First-principles data

When LaScRh2Te2 [P-4m2] is calculated with evGW@r2SCAN, the calculated band gap is 0.75 eV. When monoclinic S2Se4V2W [Cm, no. 8] (keeping the WMo2S2Se4 lattice) is calculated with r2SCAN+D3(BJ), the mean density of states in a window of roughly ±0.2 eV centred on EF is 0.428 states/eV per atom. When FeCuC5N6O [I4mm] (+0.8% biaxial strain in the (110) plane) is calculated with PBEsol+DMFT, the largest persistent d-electron local moment in the paramagnet is 0.747 μ_B and the maximum short-time (τ = 0) d-shell moment is 1.526 μ_B. We ran DFT-LDA on monoclinic AgClGa2S3 [Cm, no. 8] and found that its effective mass of electrons is 0.22 m0. We ran MACE-MPA-0 (machine-learned potential) on orthorhombic Co3Ir [Immm, no. 71] and found that its volume per atom is 12.2 Å^3/atom. When monoclinic Ca3Cu3Ga6SiSn2 [C2, no. 5] is calculated with DFT (PBEsol), the volume per atom is 19.2 Å^3/atom. We ran PBEsol+DMFT on tetragonal Mn3N2 [I4/mmm, no. 139] (remark: not the ground state) and found that its largest persistent d-electron local moment in the paramagnet is 3.714 μ_B and its maximum short-time (τ = 0) d-shell moment is 3.887 μ_B. When rhombohedral As4S2Se [R-3m, no. 166] is calculated with rev-vdW-DF2, the formation enthalpy is -0.11 eV/atom. We ran B3LYP on monoclinic ordered In0.5AlGa0.5AsBi [Cm, no. 8] (keeping the InAl2GaAs2Sb2 lattice) and found that its calculated band gap is 0.71 eV. When hexagonal Au3Fe2Ge [P63/mmc, no. 194] is calculated with SevenNet-l3i5 (machine-learned potential) (remark: doubtful: it relaxed to a cell whose proportions differ from the given one's by over 8%), the volume per atom is 18.0 Å^3/atom. When tetragonal Au2NiPd3 [P4/mmm, no. 123] (ferromagnetic) is calculated with DFT (r2SCAN), the mean density of states in a window of roughly ±0.4 eV centred on EF is 0.700 states/eV per atom, the spin polarization near EF is -43.91 % and the highest spin magnetic moment among all atomic sites is 1.103 μ_B. We ran DFT (PBEsol) on Sm2Au2In [Cmmm] and found that its volume per atom is 24.7 Å^3/atom. When tetragonal O5Sr2Ti2 [P4/mmm, no. 123] is calculated with hybrid DFT (HSE06), the formation enthalpy is -2.99 eV/atom. When tetragonal AuCu2In8Ni [I4/mmm, no. 139] is calculated with hybrid DFT (HSE06), the volume per atom is 21.4 Å^3/atom. When tetragonal CaO4Ru [I41/a, no. 88] is calculated with hybrid DFT (HSE06) (remark: not the ground state), the calculated band gap is 1.73 eV. We ran HSE03 on tetragonal As4Cd2InV [I-4, no. 82] (remark: doubtful: the k-points may have missed a band edge, or a crossing of bands) and found that its calculated smallest direct gap is 0.847 eV.